{"formula": "Nb4W3Mo2", "sg": "No. 164", "xc": "GGA-PBEsol", "mean atomic volume [A^3/atom]": 16.3}
{"formula": "Bi3SbSeTe5", "sg": "No. 8", "case": "V_Bi× (site 2 of 3), 30-atom cell", "xc": "LDA", "remark": "doubtful", "total magnetization of the cell [Bohr magnetons]": 0.007, "maximum local spin moment [Bohr magnetons]": 0.001}
{"formula": "CoPdNi2", "sg": "No. 123", "case": "(110)-oriented surface, 9.1 Å film", "xc": "LDA", "remark": "doubtful: it includes the strain energy of another functional's geometry", "surface energy per unit area [J/m²]": 2.55}
{"formula": "Y3PSe2", "sg": "No. 164", "case": "(11-20)-oriented surface, 8.0 Å film", "xc": "rMS-RPBEl", "density of states within about 0.2 eV of the Fermi energy [states/eV per atom]": 0.526}
{"formula": "SrCa3MgIn3", "sg": "No. 160", "xc": "GGA-PBEsol", "mean atomic volume [A^3/atom]": 28.9}
{"formula": "La3YBi2Sb2", "sg": "No. 65", "xc": "LAK", "remark": "doubtful: it includes the strain energy of another functional's geometry", "formation energy [eV atom⁻¹]": -1.21}
{"formula": "MgB", "sg": "No. 166", "xc": "GGA-PBEsol", "calculated bandgap energy [eV]": 0.00}
{"formula": "ordered Cd0.125Hg0.375Zn0.5Te", "sg": "No. 25", "case": "In_Hg (site 2 of 2), 1 in 6", "xc": "GGA-PBEsol", "ΔE_sub [eV]": 0.33}
{"formula": "La3Pt2NiSn3", "sg": "No. 189", "case": "(10-10)-oriented surface, 13.1 Å film", "xc": "HSE06", "work function Φ [eV]": 2.78}
{"formula": "La2RuN3", "sg": "No. 71", "case": "S_N (next to 2 Ru), 1 in 15", "xc": "HISS", "remark": "doubtful: the run may have ended in a false, metastable or unconverged electronic or spin state", "density of states within about 0.4 eV of the Fermi energy [states/eV per atom]": 0.251}
{"formula": "Ca2PtPd3Si4", "sg": "P-4m2", "case": "neutral Pt-on-Si antisite (site 1 of 3), 40-atom cell, from the pure elements", "xc": "r²SCAN+SOC", "remark": "doubtful: it includes the strain energy of another functional's geometry", "formation enthalpy [eV]": 0.16}
{"formula": "Nb11Mo", "sg": "No. 12", "case": "V_Nb× (site 5 of 5), 36-atom cell, Mo-rich", "xc": "GGA-PBEsol", "formation enthalpy [eV]": 3.10}